Simulation summary

InAlN₂ (space group P3m1, No. 156), under biaxial strain of -1.6% in the (0001) plane | HSE06@PBE | calculated lowest direct band-gap energy E_dir: 1.976 eV [measured: Al0.5In0.5N (alloy, wurtzite, P63mc): optical gap 2.56 eV (film, sputtered on sapphire, degenerate n-type 10^20-10^21 cm-3, Burstein-Moss shifted)]